DFT-HSE06 run on monoclinic HfO₂ [P2₁/c, monoclinic], Rh dopant on a Hf site (Rh_{Hf}), charge +2, spin 3/2, about C1 symmetry, nucleus: O with 3 Hf at 2.16 to 2.21 Å, 2.85 Å from the atom with the most spin (remark: a lower, rearranged state exists) finished: isotropic ¹⁷O hyperfine coupling a = -16.4 MHz, axial ¹⁷O hyperfine coupling b (A∥ = a + 2b) = -40.0 MHz, quadrupole coupling eQVzz/h of ¹⁷O = -12.8 MHz, field-gradient asymmetry η = 0.04, net spin on the atom (in its Voronoi cell) = 0.776 electrons, net s spin on the atom (in its PAW sphere) = 0.012 electrons
r²SCAN on HSE06 geometries run on θ-Al2O3 [C2/m], Mg on Al's site next to Mg on Al's site, charge 0, spin 1, on the Al site with 6 O at a mean 1.93 Å and the Al site with 6 O at a mean 1.93 Å, about Ci symmetry, nucleus: O with 3 Al at 1.77 to 1.88 Å, 2.61 Å from the atom with the most spin, mean of 2 alike (remark: in a test radical the isotropic part was over 25% off the all-electron value) finished: isotropic ¹⁷O hyperfine coupling a = -6.39 MHz, axial ¹⁷O hyperfine coupling b (A∥ = a + 2b) = -5.78 MHz